MACE-MPA-0 (machine-learned potential) predicts that SrCu2O3 (Pmmn) (-0.5% uniaxial strain along [001]) has an energy relative to the unstrained structure of 0.100 meV/atom and a uniaxial normal stress (compression negative) of -0.472 GPa.
MACE-MPA-0+D3(BJ) (machine-learned potential) predicts that Cd3Zn4Se7 (#160) (-1% equibiaxial strain in (0001)) has an energy relative to the unstrained structure of 1.526 meV/atom and a mean in-plane stress σ∥ (positive = tensile) of -0.984 GPa.
PBEsol gives SrCaHf2N4 (P4mm) (-0.8% biaxial strain in the (001) plane) an energy relative to the unstrained structure of 1.334 meV/atom and a mean in-plane stress σ∥ (positive = tensile) of -1.682 GPa.
vdW-DF2 predicts that Mg2SiO4 (#164) (under uniaxial strain of +3.6% in the [11-20] direction, other dimensions fixed) has an energy relative to the unstrained structure of 6.087 meV/atom and a uniaxial normal stress (compression negative) of 4.934 GPa.
r2SCAN predicts that double perovskite Sr2AlNbO6 (+3% equibiaxial strain in (111), other strain components zero) has an energy relative to the unstrained structure of 27.29 meV/atom and a mean in-plane stress σ∥ (positive = tensile) of 11.92 GPa.
SevenNet-0 (machine-learned potential) predicts that ordered InP0.5As0.5 (#156) (-1.2% equibiaxial strain in (0001)) has an energy relative to the unstrained structure of 2.577 meV/atom and a mean in-plane stress σ∥ (positive = tensile) of -1.259 GPa.
WC predicts that ZnV2O6 (Amm2) (+1% biaxial strain in the (001) plane) has an energy relative to the unstrained structure of 1.441 meV/atom and a mean in-plane stress σ∥ (positive = tensile) of 1.573 GPa.
r2SCAN gives AgTaCl6 (#148) (+1.5% equibiaxial strain in (0001)) an energy relative to the unstrained structure of 0.990 meV/atom and a mean in-plane stress σ∥ (positive = tensile) of 0.395 GPa.